compound  symmetry  case  method  result
TiCr2  Fd-3m  Ti-site Cd, 1 in every 8 substituted  MACE-MPA-0 (machine-learned potential)  substitution energy 1.2 eV
wolframite-type MgWO4  P2/c  W-site Sb, 1 in every 4 substituted  vdW-DF-cx  total magnetic moment per cell 1 Bohr magnetons; largest atomic spin magnetic moment 0.284 Bohr magnetons
TiTaMo2  P4mm  neutral Ti-on-Mo antisite (8-fold site), 32-atom cell  r2SCAN+D3(BJ)  average DOS within approximately ±0.4 eV of the Fermi level 1.035 states/eV per atom
GaAlCl4  P2_1/c  (001) surface, 14.1 Å thick film  HSE12  theoretical direct band gap 5.660 eV